crystal & symmetry & system & method & remark & result \\
\hline
SrCu4P3 & P4/mmm & - & MS-PBEl & - & density of states N(E) averaged over approximately E_F ± 0.2 eV 0.286 states/eV per atom \\
ErPtO2 & R-3m & using the ErNiO2 cell parameters & TM & doubtful & density of states N(E) averaged over approximately E_F ± 0.2 eV 0.810 states/eV per atom; average band velocity magnitude at E_F 2.620 10⁵ m/s; spin polarization near the Fermi level 5.15 % \\
infinite-layer LaNiO2 & - & +0.8% uniaxial strain parallel to [001] & HISS & - & density of states N(E) averaged over approximately E_F ± 0.2 eV 0.043 states/eV per atom; spin polarization near the Fermi level 73.56 %; highest spin magnetic moment among all atomic sites 1.000 Bohr magnetons; E(ε) − E(0) 0.682 meV atom⁻¹; tension-positive uniaxial stress 2.068 GPa \\
V3W5 & Im-3m & +2.4% uniaxial strain parallel to [111] & DFT-r2SCAN & - & density of states N(E) averaged over approximately E_F ± 0.2 eV 0.558 states/eV per atom; tension-positive uniaxial stress 4.912 GPa \\
tungsten semicarbide & P-31m & +1.6% axial strain along [0001] at fixed cross-section & DFT-r2SCAN & - & density of states N(E) averaged over approximately E_F ± 0.2 eV 0.569 states/eV per atom; E(ε) − E(0) 5.116 meV atom⁻¹; tension-positive uniaxial stress 8.250 GPa \\
NbAu2 & P6/mmm & - & rMS-RPBEl & - & density of states N(E) averaged over approximately E_F ± 0.2 eV 0.316 states/eV per atom; average band velocity magnitude at E_F 6.264 10⁵ m/s \\
SnWSe4 & P2/m & - & LDA (VWN) & - & density of states N(E) averaged over approximately E_F ± 0.2 eV 0.386 states/eV per atom \\
CoTi3Cu4 & P4mm & using the CoNi3Cu4 cell parameters & revTPSS & - & density of states N(E) averaged over approximately E_F ± 0.2 eV 0.931 states/eV per atom \\
FePt2Pd6 & C2/m & shear strain of +1.5% between the [001] and [010] directions & vdW-DF2 & - & density of states N(E) averaged over approximately E_F ± 0.2 eV 1.084 states/eV per atom; spin polarization near the Fermi level -11.76 %; highest spin magnetic moment among all atomic sites 3.150 Bohr magnetons \\
InAl4N2As3 & R3m & using the InGa4N2As3 cell parameters & vdW-DF3-opt2 & - & density of states N(E) averaged over approximately E_F ± 0.2 eV 0.068 states/eV per atom \\
CdSnSTe & I-4m2 & - & DFT-PBEsol & - & density of states N(E) averaged over approximately E_F ± 0.2 eV 0.215 states/eV per atom \\
CoPtAg2Al4 & P4mm & - & WC & - & density of states N(E) averaged over approximately E_F ± 0.2 eV 0.320 states/eV per atom; spin polarization near the Fermi level -1.87 %; highest spin magnetic moment among all atomic sites 0.583 Bohr magnetons \\